We ran r2SCAN+rVV10 on rescaled rev-vdW-DF2 geometries on out-diffusion of S at the tetragonal MoSi$_2$(112) surface with Si termination (sulfur at 1.2 atoms/nm², resurfacing from the most favorable site at most 2.15 Å deep to the most favorable surface site) (remark: not checked against measurements; metastable, as a structure with a displaced host atom lies over 1 eV lower; the saddle leads to a state with a displaced host atom; not the effective barrier, as the route passes a lower minimum that would trap the atom) and found that its transition-state energy relative to the initial state, excluding zero-point energy is 0.26 eV.